compound  symmetry  theory  average DOS within approximately ±0.4 eV of the Fermi level [states/eV per atom]  spin polarisation near the Fermi level [%]  highest spin moment of any atom [μB]  expt.
FePd3  C2/m  TM  0.831  -38.72  3.311  FePd3 (Cu3Au type, Pm-3m): ordered moment 2.7 μB (for Fe)